| crystal | symmetry | method | result |
|---|---|---|---|
| Ca2Ga2Se2S3 | P-3m1 | optB86b-vdW | net magnetic moment 0.00 μB/atom |
| ZrCuSn | Pnma | r2SCAN meta-GGA | volume 18.6 Å³/atom |